Computed values

At the DD-r²SCANH level, MgSb₂Sr₂ (space group Cmc2₁, No. 36) (uniaxial strain ε = -1.6% along [001]) shows a theoretical band-gap energy of 1.66 eV.
According to HISS, Pt₃SrZn₂ (space group P6/mmm, No. 191) has a theoretical band-gap energy of 0.00 eV.
According to hybrid DFT (HSE06), Fe₂MnPt (space group I4/mmm, No. 139) (remark: not the ground state) has a theoretical band-gap energy of 0.00 eV.
According to hybrid DFT (HSE06), Na2AsPS4 (space group P1) (-1% uniaxial strain along [001]) has a theoretical band-gap energy of 2.37 eV.
At the HISS+SOC level, Al₄GaN₂P₃ (space group I4̄m2, No. 119) ((001) biaxial strain, ε = +0.8%) shows a theoretical band-gap energy of 1.06 eV.
At the hybrid DFT (HSE06) level, CTi (space group P6̄m2, No. 187) (using the TiN cell parameters) shows a theoretical band-gap energy of 0.00 eV.
At the HISS level, BaScGa (space group P4/nmm) shows a theoretical band-gap energy of 0.00 eV.
Measurements on NbRuSi (TiFeSi type, oI36, Ima2) find a band gap of 0 eV (a metal, no gap). At the DFT (r2SCAN) level, NbRuSi (space group I4mm, No. 107) shows a theoretical band-gap energy of 0.00 eV.
At the HISS+SOC level, BiS₄Se₂Y₃ (space group Pm, No. 6) shows a theoretical band-gap energy of 2.37 eV.
At the hybrid DFT (HSE06) level, BiSTeTl (space group R3m, No. 160) shows a theoretical band-gap energy of 0.99 eV.
At the HISS level, Al₅AsGaP₅ (space group Cm, No. 8) ((001) biaxial strain, ε = -2%) shows a theoretical band-gap energy of 2.19 eV.
At the DFT-LDA level, Al₃Co₂Rh (space group P4/mmm, No. 123) shows a theoretical band-gap energy of 0.00 eV.
According to DFT (r2SCAN), O₄ScTa (space group Cmmm, No. 65) has a theoretical band-gap energy of 3.11 eV.
At the PBEsol+D3 level, HgBiAs (space group R3m) shows a theoretical band-gap energy of 0.00 eV.
According to DFT (PBEsol), F₄InLi (space group Cmmm, No. 65) (using the LiGaF₄ cell parameters) has a theoretical band-gap energy of 4.75 eV.
According to hybrid DFT (HSE06), Na₂Se₄SiZn (space group I4̄2m, No. 121) has a theoretical band-gap energy of 3.05 eV.